Q: What does HSE06 on r²SCAN geometries give for an O atom (bonded to 1 In and 3 Zn at 1.97 to 2.29 Å) in amorphous InZnO_x (In/Zn = 5/1) (sample 6, generated by quenching, no defect introduced) (remark: such values missed their lab check; a learned potential made the glass)?
A: The quadrupole coupling C_Q of ¹⁷O is -1.08 MHz.

Task: estimate the HSE06 on r²SCAN geometries result for an O atom (bonded to 2 Ga and 1 Zn at 1.85 to 1.94 Å) in amorphous In-Ga-Zn oxide (In:Ga:Zn = 1:3:6) (defect-free, quenched sample 5) (remark: such values missed their lab check; a learned potential made the glass).
Answer: quadrupole coupling C_Q of ¹⁷O -3.90 MHz

Q: What does HSE06 on r²SCAN geometries give for an O atom (bonded to 1 In and 3 Ga; 2.87 Å from the defect) at an O vacancy with one H 2.4 Å away (charge -1; as H on metal; the missing O was bonded to 1 In and 2 Ga; the metals nearest to the vacant site are Ga at 1.3 Å, In at 1.9 Å, Ga at 2.2 Å, Ga at 3.6 Å and In at 3.6 Å) in amorphous InGaO_x (In/Ga = 1/1) (remark: such values missed their lab check; a learned potential made the glass; metals trap two of the electrons, and in HSE06 such forms are almost never as stable as charge +1)?
A: The quadrupole coupling C_Q of ¹⁷O is 4.14 MHz.

Q: What does LAK on r²SCAN geometries give for an O atom (bonded to 2 In and 2 Ga; 3.10 Å from the defect) at an O vacancy holding one H (charge +1; as H on metal; the missing O was bonded to 2 In and 1 Ga; nearest metals Ga at 1.9 Å, In at 2.7 Å, Ga at 3.0 Å, Ga at 3.2 Å and In at 3.2 Å) in amorphous InGaO_x (In/Ga = 1/2) (remark: such values missed their lab check; a learned potential made the glass)?
A: The quadrupole coupling C_Q of ¹⁷O is 2.84 MHz.

Task: estimate the HSE06 on r²SCAN geometries result for an O atom (bonded to 2 In and 2 Ga at 2.00 to 2.28 Å) in amorphous multicomponent oxide with In, Ga and Zn cations in a mole ratio of 3:2:1 (sample 8, generated by quenching, no defect introduced) (remark: such values missed their lab check; a learned potential made the glass).
Answer: quadrupole coupling C_Q of ¹⁷O -2.75 MHz

Q: What does LAK on r²SCAN geometries give for an O atom (bonded to 3 In and 1 Zn; 3.50 Å from the defect) at interstitial H (charge +1; as a hydroxyl; nearest metals In at 2.6 Å, In at 2.6 Å, In at 2.6 Å, Ga at 2.7 Å and In at 2.8 Å) in amorphous In-Ga-Zn oxide (In:Ga:Zn = 3:1:1) (remark: such values missed their lab check; a learned potential made the glass; includes a lasting rearrangement of the glass)?
A: The quadrupole coupling C_Q of ¹⁷O is 2.12 MHz.

Task: estimate the r²SCAN result for an O atom (bonded to 1 Ga and 2 Zn; 3.47 Å from the defect) at interstitial H (charge -1; as H on metal; nearest metals In at 1.9 Å, In at 2.0 Å, In at 3.0 Å, Zn at 3.5 Å and Zn at 3.6 Å) in amorphous multicomponent oxide with In, Ga and Zn cations in a mole ratio of 2:1:3 (remark: such values missed their lab check; a learned potential made the glass; usually not the lowest form at this charge; includes a lasting rearrangement of the glass).
Answer: quadrupole coupling C_Q of ¹⁷O 4.35 MHz and field-gradient asymmetry η 0.32

Q: What does r²SCAN give for an O atom (bonded to 3 Ga; 3.84 Å from the defect) at an O vacancy (charge +2; the missing O was bonded to 3 Ga; nearest metals Ga at 2.0 Å, Ga at 2.1 Å, Ga at 2.7 Å, Ga at 2.9 Å and Ga at 3.3 Å) in amorphous GaZnO_x (Ga/Zn = 5/1) (remark: such values missed their lab check; a learned potential made the glass; includes a lasting rearrangement of the glass)?
A: The quadrupole coupling C_Q of ¹⁷O is 5.19 MHz and the field-gradient asymmetry η is 0.17.

Q: What does HSE06 on r²SCAN geometries give for an O atom (bonded to 4 In at 2.15 to 2.33 Å) in amorphous InGaO_x (In/Ga = 3/1) (sample 7, generated by quenching, no defect introduced) (remark: such values missed their lab check; a learned potential made the glass; the sign means little, as η is near 1)?
A: The quadrupole coupling C_Q of ¹⁷O is 1.67 MHz.

Q: What does HSE06 on r²SCAN geometries give for an O atom (bonded to 4 In; 3.65 Å from the defect) at an O vacancy holding one H (charge -1; as H on metal; the missing O was bonded to 3 In and 1 Zn; nearest metals In at 1.9 Å, In at 2.1 Å, In at 2.6 Å, Zn at 2.7 Å and In at 2.9 Å) in amorphous InZnO_x (In/Zn = 2/1) (remark: such values missed their lab check; a learned potential made the glass; it may ionize in a larger cell; metals trap two of the electrons, and in HSE06 such forms are almost never as stable as charge +1)?
A: The quadrupole coupling C_Q of ¹⁷O is 1.82 MHz.

Task: estimate the r²SCAN result for an O atom (bonded to 2 In and 2 Zn; 3.21 Å from the defect) at an O vacancy holding one H (charge -1; as H on metal; the missing O was bonded to 1 In and 3 Zn; nearest metals Zn at 1.9 Å, Zn at 2.1 Å, Zn at 2.1 Å, In at 2.2 Å and Zn at 3.1 Å) in amorphous InZnO_x (In/Zn = 1/3) (remark: such values missed their lab check; a learned potential made the glass; it may ionize in a larger cell; metals trap two of the electrons, and in HSE06 such forms are almost never as stable as charge +1).
Answer: quadrupole coupling C_Q of ¹⁷O 3.19 MHz and field-gradient asymmetry η 0.52

Task: estimate the r²SCAN result for an O atom (bonded to 2 In and 2 Zn at 1.95 to 2.20 Å) in amorphous multicomponent oxide with In, Ga and Zn cations in a mole ratio of 2:1:2 (sample 5, generated by quenching, no defect introduced) (remark: such values missed their lab check; a learned potential made the glass).
Answer: quadrupole coupling C_Q of ¹⁷O 2.45 MHz and field-gradient asymmetry η 0.83

Task: estimate the HSE06 on r²SCAN geometries result for an O atom (bonded to 3 Ga; 2.94 Å from the defect) at interstitial H (charge +1; as a hydroxyl; nearest metals Zn at 2.3 Å, Ga at 2.6 Å, Ga at 2.6 Å, Zn at 2.6 Å and Zn at 2.7 Å) in amorphous GaZnO_x (Ga/Zn = 1/1) (remark: such values missed their lab check; a learned potential made the glass).
Answer: quadrupole coupling C_Q of ¹⁷O 5.70 MHz

Task: estimate the r²SCAN result for an O atom (bonded to 1 In, 1 Ga and 1 Zn; 2.91 Å from the defect) at an O vacancy holding one H (charge -1; as H on metal; the missing O was bonded to 1 In, 1 Ga and 1 Zn; nearest metals Zn at 1.7 Å, In at 2.0 Å, Ga at 2.6 Å, Ga at 3.4 Å and Ga at 3.6 Å) in a-InGaZnO4 (cooling rate 3 K/ps) (remark: such values missed their lab check; a learned potential made the glass; metals trap two of the electrons, and in HSE06 such forms are almost never as stable as charge +1).
Answer: quadrupole coupling C_Q of ¹⁷O 5.25 MHz and field-gradient asymmetry η 0.20

Task: estimate the HSE06 on r²SCAN geometries result for an O atom (bonded to 4 In; 3.35 Å from the defect) at an O vacancy with one H 3.8 Å away (charge -1; as H on metal; the missing O was bonded to 3 In; the metals nearest to the vacant site are In at 1.8 Å, In at 1.9 Å, In at 2.2 Å, In at 3.5 Å and In at 3.5 Å) in am-In2O3 (remark: such values missed their lab check; a learned potential made the glass; it may ionize in a larger cell; metals trap two of the electrons, and in HSE06 such forms are almost never as stable as charge +1).
Answer: quadrupole coupling C_Q of ¹⁷O 2.08 MHz

Task: estimate the HSE06 on r²SCAN geometries result for an O atom (bonded to 1 In, 1 Ga and 1 Zn; 3.69 Å from the defect) at an O vacancy (charge 0; the missing O was bonded to 1 In, 1 Ga and 1 Zn; nearest metals Ga at 1.5 Å, In at 1.8 Å, Zn at 2.5 Å, Ga at 3.3 Å and Ga at 3.5 Å) in amorphous multicomponent oxide with In, Ga and Zn cations in a mole ratio of 1:4:1 (remark: such values missed their lab check; a learned potential made the glass).
Answer: quadrupole coupling C_Q of ¹⁷O 5.30 MHz

Task: estimate the LAK on r²SCAN geometries result for an O atom (bonded to 3 In; 3.99 Å from the defect) at interstitial H (charge -1; as a hydroxyl; nearest metals In at 2.4 Å, Ga at 2.5 Å, In at 2.5 Å, In at 2.6 Å and Zn at 2.7 Å) in amorphous In-Ga-Zn oxide (In:Ga:Zn = 4:1:1) (remark: such values missed their lab check; a learned potential made the glass; it may ionize in a larger cell; metals trap two of the electrons, and in HSE06 such forms are almost never as stable as charge +1; includes a lasting rearrangement of the glass).
Answer: quadrupole coupling C_Q of ¹⁷O 3.17 MHz

Q: What does r²SCAN give for an O atom (bonded to 4 Zn; 3.14 Å from the defect) at an O vacancy holding two H (charge +2; as one H on metal and a hydroxyl; the missing O was bonded to 1 In and 3 Zn; nearest metals Zn at 1.7 Å, In at 1.9 Å, Zn at 2.2 Å, Zn at 2.7 Å and In at 3.3 Å) in amorphous InZnO_x (In/Zn = 1/2) (remark: such values missed their lab check; a learned potential made the glass; the sign means little, as η is near 1)?
A: The quadrupole coupling C_Q of ¹⁷O is 2.43 MHz and the field-gradient asymmetry η is 0.91.

Q: What does HSE06 on r²SCAN geometries give for an O atom (bonded to 1 In, 2 Ga and 1 Zn; to 1 In and 2 Ga without the defect; 2.64 Å from the defect) at interstitial H (charge -1; as H on metal; nearest metals Ga at 1.7 Å, Zn at 1.7 Å, Ga at 2.5 Å, In at 3.5 Å and In at 3.6 Å) in amorphous multicomponent oxide with In, Ga and Zn cations in a mole ratio of 2:3:1 (remark: such values missed their lab check; a learned potential made the glass; usually not the lowest form at this charge; includes a lasting rearrangement of the glass; the sign means little, as η is near 1)?
A: The quadrupole coupling C_Q of ¹⁷O is -1.79 MHz.

Q: What does HSE06 on r²SCAN geometries give for an O atom (of a hydroxyl; neighbours In at 2.20 Å (which has 5 O), In at 2.21 Å (6 O), Zn at 2.38 Å (5 O); H at 0.965 Å; 0.97 Å from the defect) at interstitial H (charge -1; as a hydroxyl; nearest metals Zn at 2.6 Å, Zn at 2.6 Å, In at 2.6 Å, In at 2.6 Å and Ga at 2.7 Å) in amorphous multicomponent oxide with In, Ga and Zn cations in a mole ratio of 5:1:3 (remark: such values missed their lab check; a learned potential made the glass; metals trap two of the electrons, and in HSE06 such forms are almost never as stable as charge +1; includes a lasting rearrangement of the glass)?
A: The quadrupole coupling C_Q of ¹⁷O is -6.15 MHz and the field-gradient asymmetry η is 0.28.

Task: estimate the HSE06 on r²SCAN geometries result for an O atom (bonded to 3 In and 1 Zn; 3.90 Å from the defect) at an O vacancy holding two H (charge +2; as one H on metal and a hydroxyl; the missing O was bonded to 2 Ga and 1 Zn; nearest metals Ga at 1.8 Å, Zn at 1.9 Å, Ga at 2.8 Å, Ga at 3.2 Å and In at 3.5 Å) in amorphous In-Ga-Zn oxide (In:Ga:Zn = 10:1:1) (remark: such values missed their lab check; a learned potential made the glass).
Answer: quadrupole coupling C_Q of ¹⁷O 4.19 MHz

Q: What does HSE06 on r²SCAN geometries give for an O atom (bonded to 1 Ga and 3 Zn; 2.64 Å from the defect) at an O vacancy with one H 2.3 Å away (charge -1; as H on metal; the missing O was bonded to 2 Ga and 1 Zn; the metals nearest to the vacant site are Ga at 1.6 Å, Ga at 1.8 Å, Zn at 2.5 Å, Zn at 2.9 Å and Zn at 3.3 Å) in amorphous GaZnO_x (Ga/Zn = 1/5) (remark: such values missed their lab check; a learned potential made the glass; metals trap two of the electrons, and in HSE06 such forms are almost never as stable as charge +1)?
A: The quadrupole coupling C_Q of ¹⁷O is -0.88 MHz.

Q: What does LAK on r²SCAN geometries give for an O atom (bonded to 3 Ga; 3.01 Å from the defect) at an O vacancy holding one H (charge -1; as H on metal; the missing O was bonded to 3 Ga; nearest metals Ga at 1.4 Å, Ga at 1.7 Å, Ga at 2.1 Å, Ga at 3.1 Å and Ga at 3.5 Å) in am-Ga2O3 (remark: such values missed their lab check; a learned potential made the glass; metals trap two of the electrons)?
A: The quadrupole coupling C_Q of ¹⁷O is 3.89 MHz.

Task: estimate the r²SCAN result for an O atom (bonded to 2 In and 1 Ga; 2.76 Å from the defect) at interstitial H (charge -1; as a hydroxyl; nearest metals In at 2.5 Å, Ga at 2.7 Å, In at 2.8 Å, In at 2.8 Å and Ga at 2.9 Å) in amorphous InGaO_x (In/Ga = 2/1) (remark: such values missed their lab check; a learned potential made the glass; it may ionize in a larger cell; metals trap two of the electrons, and in HSE06 such forms are almost never as stable as charge +1; includes a lasting rearrangement of the glass).
Answer: quadrupole coupling C_Q of ¹⁷O 3.98 MHz and field-gradient asymmetry η 0.69

Task: estimate the r²SCAN result for an O atom (bonded to 1 Ga and 2 Zn; 2.73 Å from the defect) at an O vacancy holding one H (charge -1; as H on metal; the missing O was bonded to 2 Ga and 1 Zn; nearest metals Ga at 1.8 Å, Ga at 1.9 Å, Ga at 3.1 Å, Ga at 3.1 Å and Zn at 3.3 Å) in amorphous GaZnO_x (Ga/Zn = 2/1) (remark: such values missed their lab check; a learned potential made the glass; metals trap two of the electrons; the sign means little, as η is near 1).
Answer: quadrupole coupling C_Q of ¹⁷O -4.65 MHz and field-gradient asymmetry η 0.94

Task: estimate the r²SCAN result for an O atom (bonded to 2 Ga and 2 Zn at 1.83 to 2.24 Å) in amorphous In-Ga-Zn oxide (In:Ga:Zn = 1:3:2) (defect-free, quenched sample 8) (remark: such values missed their lab check; a learned potential made the glass).
Answer: quadrupole coupling C_Q of ¹⁷O 2.72 MHz and field-gradient asymmetry η 0.61

Q: What does HSE06 on r²SCAN geometries give for an O atom (bonded to 1 In and 3 Zn; 2.73 Å from the defect) (the higher in coupling of 2 such) at interstitial H (charge -1; as H on metal; nearest metals Zn at 1.6 Å, Zn at 1.9 Å, Zn at 2.1 Å, Zn at 3.0 Å and Zn at 3.1 Å) in amorphous InZnO_x (In/Zn = 1/5) (remark: such values missed their lab check; a learned potential made the glass; usually not the lowest form at this charge)?
A: The quadrupole coupling C_Q of ¹⁷O is 3.34 MHz.

Q: What does LAK on r²SCAN geometries give for an O atom (bonded to 1 Ga and 3 Zn; 3.31 Å from the defect) at interstitial H (charge -1; as a hydroxyl; nearest metals Zn at 2.3 Å, Zn at 2.4 Å, Zn at 2.4 Å, Zn at 2.7 Å and Ga at 2.9 Å) in amorphous GaZnO_x (Ga/Zn = 1/2) (remark: such values missed their lab check; a learned potential made the glass; it may ionize in a larger cell; metals trap two of the electrons, and in HSE06 such forms are almost never as stable as charge +1; includes a lasting rearrangement of the glass)?
A: The quadrupole coupling C_Q of ¹⁷O is -1.34 MHz.

Q: What does HSE06 on r²SCAN geometries give for an O atom (bonded to 1 In and 2 Ga; 2.07 Å from the defect) at an O vacancy (charge +2; the missing O was bonded to 4 Ga; nearest metals Ga at 2.1 Å, Ga at 2.3 Å, Ga at 2.4 Å, Ga at 2.7 Å and Ga at 3.1 Å) in amorphous InGaO_x (In/Ga = 1/5) (remark: such values missed their lab check; a learned potential made the glass; includes a lasting rearrangement of the glass)?
A: The quadrupole coupling C_Q of ¹⁷O is 5.57 MHz.

Q: What does HSE06 on r²SCAN geometries give for an O atom (bonded to 4 Zn; 3.41 Å from the defect) at an O vacancy (charge 0; the missing O was bonded to 1 In and 2 Zn; nearest metals Zn at 1.6 Å, Zn at 1.7 Å, In at 1.8 Å, Zn at 2.8 Å and In at 3.0 Å) in amorphous In-Ga-Zn oxide (In:Ga:Zn = 1:1:4) (remark: such values missed their lab check; a learned potential made the glass)?
A: The quadrupole coupling C_Q of ¹⁷O is 1.86 MHz.

Q: What does r²SCAN give for an O atom (bonded to 1 In and 3 Zn at 1.94 to 2.14 Å) in amorphous multicomponent oxide with In, Ga and Zn cations in a mole ratio of 5:1:6 (sample 6, generated by quenching, no defect introduced) (remark: such values missed their lab check; a learned potential made the glass; the sign means little, as η is near 1)?
A: The quadrupole coupling C_Q of ¹⁷O is 1.27 MHz and the field-gradient asymmetry η is 0.96.